When Ca2In [I4/mmm] is calculated with HSE06, the calculated bandgap is 0.00 eV. We ran HSE06 on SeO2 [P41212] and found that its calculated bandgap is 3.72 eV. When Be$_2$LiGaSe$_4$ [#121] is calculated with LDA, the calculated bandgap is 2.45 eV. When AgAs [P-3m1] is calculated with rev-vdW-DF2, the calculated bandgap is 0.00 eV.